Simulation summary

formula, symmetry, case, method, remark, isotropic ¹⁹F hyperfine coupling a [MHz], axial ¹⁹F hyperfine coupling b (A∥ = a + 2b) [MHz]
4H-SiC, P63mc, "Al on Si's site next to F on C's site, 4H polytype, charge +1, spin 1/2, on the hexagonal site of Si and the quasi-cubic site of C, about Cs symmetry, nucleus: F with 1 Si at 1.77 Å and 1 Al at 1.95 Å, part of the defect, 2.48 Å from the atom with the most spin", PBEsol on HSE06 geometries, this charge is never the stable one; in a test radical the isotropic part was over 25% off the all-electron value, 1603, 57.6
m-HfO2, -, "F–Y complex (F_O–Y_Hf), charge -1, spin 1/2, on the O site with 3 Hf at a mean 2.08 Å, about C1 symmetry, nucleus: F with 2 Hf at 2.16 to 2.22 Å, 1 Y at 2.24 Å and 1 O at 2.47 Å, part of the defect, 2.16 Å from the atom with the most spin", r2SCAN on HSE06 geometries, in a test radical the isotropic part was over 25% off the all-electron value, 17.3, 6.07